First-principles data

[DFT-PBE] Ga₆As₂PSb₃ (P31m, no. 157): energy of mixing ΔE_mix (reference states: Ga₂AsSb and Ga₂PSb, both in space group P3m1) = -1.380 meV per atom
[BLYP] BiLiMg (110) (F-43m, no. 216), 9.2 Å film (remark: doubtful: the cells may differ in a second way, such as a distortion that only some of them made, so their differences needn't come from the stated change): EA = 2.65 eV
[r2SCAN+D3(BJ)] SnRb₂O₂ (100) (P2₁2₁2₁, no. 19), 8.8 Å film: ionisation energy = 2.58 eV
[PET-OMat-S+D3(BJ) (machine-learned potential)] Ga2AlAsSb2 (Imm2): arithmetic mean of the Voigt and Reuss shear moduli = 31.99 GPa, Hill Young's modulus E_H = 80.64 GPa, ν_VRH = 0.260, theoretical Vickers hardness (H_v, empirical model) = 4.831 GPa, longitudinal sound speed in the polycrystalline material = 4.439 km/s, transverse wave speed c_T in a polycrystalline solid = 2.527 km/s
[DFT-PBEsol] Nb₂SC MAX phase (P6₃/mmc, no. 194), neutral C vacancy defect (Vac_C), 32-atom cell, from the pure elements: defect formation enthalpy ΔH_f = 1.15 eV
[HSE06@PBE] GeSiO4 (Pmn21), (100) surface, 5.6 Å film: EA = 4.79 eV
[SevenNet-0 (machine-learned potential)] AlIn₅N₆ (P3m1, no. 156), neutral In vacancy defect (Vac_In) (site 1 of 5), 36-atom cell, from the pure elements: defect formation enthalpy ΔH_f = 6.24 eV
[DFT-r2SCAN] MnP-type NiGe (001), 11.5 Å film: WF = 4.51 eV